DFT results

| formula | symmetry | functional | remark | result |
|---|---|---|---|---|
| LaRh(010)/TaNi$_{3}$(001) | - | r2SCAN+rVV10 | - | work of separation 2.79 J/m²; shortest distance across 2.66 Å; contact potential -2.09 eV |
| KMgH$_{3}$(110) on a Ge(110) substrate | - | r2SCAN+rVV10 with HSE06 band edges | - | valence offset (film less substrate) -3.39 eV; conduction offset (film less substrate) -0.442 eV |
| two-layer CdCl$_{2}$ | - | r2SCAN+rVV10 | - | work of separation 0.184 J/m²; shear stiffness 11.9 GPa/nm; gap between the layers' outermost nuclei 2.97 Å |
| ZrO$_{2}$ with a Be$_{3}$Ti overlayer | - | r²SCAN | a learned potential made the glass; this method failed a lab check: effective work function on HfO₂ | effective work function 3.84 eV |
| orthorhombic Pt$_{2}$PdSi | #63 | r²SCAN | - | bulk modulus 219 GPa |
| interface of Ga$_{0.75}$In$_{0.25}$As with In$_{0.375}$Al$_{0.4375}$Ga$_{0.1875}$As (substrate: In$_{0.25}$Al$_{0.75}$As(001)) | - | HSE06+SOC | - | electron barrier from the first layer into the second 0.356 eV; hole barrier from the first layer into the second 0.209 eV; computed first layer's gap 0.860 eV; computed second layer's gap 1.43 eV |
| film of Sn(100) on LaScO$_{3}$(100), fit 2 | - | r2SCAN+rVV10 with HSE06 band edges | this method failed a lab check: a barrier's change between two metals on one substrate | electron barrier 2.07 eV; hole barrier 3.76 eV |
| NiS(02$\bar{2}$1)/AgAlTe$_{2}$(101) | - | r2SCAN+rVV10 | this method failed a lab check: work of separation | work of separation 0.576 J/m² |